Calculated properties

Q: What does MS0 give for CoAl<sub>11</sub> [P-3m1]?
A: The density of electronic states g(E) within roughly 0.4 eV on either side of the Fermi level is 0.428 states/eV per atom, the spin polarisation in the vicinity of the Fermi level is -11.15 % and the largest local magnetic moment (spin contribution) is 1.064 Bohr magnetons.

Task: estimate the LDA result for the Pb<sub>Sn</sub> defect (site 2 of 2) in CuSn<sub>2</sub>Sb<sub>3</sub> [Cc] (sublattice concentration 1/12).
Answer: density of electronic states g(E) within roughly 0.4 eV on either side of the Fermi level 0.181 states/eV per atom

Q: What does GGA-PBEsol give for the Vac<sub>N</sub> (q = 0) defect (site 2 of 3) in Ta<sub>4</sub>WC<sub>2</sub>N<sub>3</sub> [Cm] (30-atom simulation cell)?
A: The density of electronic states g(E) within roughly 0.4 eV on either side of the Fermi level is 0.311 states/eV per atom.

Task: estimate the GGA-PBEsol result for a neutral S vacancy (3-fold site) in Hf4CuS8 [I-4m2] (26-atom cell).
Answer: density of electronic states g(E) within roughly 0.4 eV on either side of the Fermi level 0.395 states/eV per atom

Q: What does HSE06 give for the Ga<sub>Si</sub> (q = 0) defect (3-fold site) in Y<sub>3</sub>GaSi<sub>3</sub> [Imm2] (35-atom simulation cell)?
A: The density of electronic states g(E) within roughly 0.4 eV on either side of the Fermi level is 0.358 states/eV per atom.

Q: What does PBEsol+SOC give for CrPd<sub>5</sub>P [P4/mmm]?
A: The density of electronic states g(E) within roughly 0.4 eV on either side of the Fermi level is 0.698 states/eV per atom, the largest local magnetic moment (spin contribution) is 3.189 Bohr magnetons and the largest orbital moment magnitude on any atom is 0.020 Bohr magnetons.

Task: estimate the BEEF-vdW result for Mn3Ga2Al [P2/m].
Answer: density of electronic states g(E) within roughly 0.4 eV on either side of the Fermi level 0.549 states/eV per atom, spin polarisation in the vicinity of the Fermi level -33.38 % and largest local magnetic moment (spin contribution) 2.596 Bohr magnetons

Task: estimate the GGA-PBEsol result for the Al<sub>In</sub> defect in Ti<sub>2</sub>InN [R-3m] (sublattice concentration 1/7).
Answer: density of electronic states g(E) within roughly 0.4 eV on either side of the Fermi level 0.555 states/eV per atom